Q: What does MACE-MPA-0 (machine-learned potential) give for Te2PbO6 in P21/c (remark: doubtful: it relaxed to a cell whose proportions differ from the given one's by over 8%)?
A: The ΔEf is -1.13 eV/atom.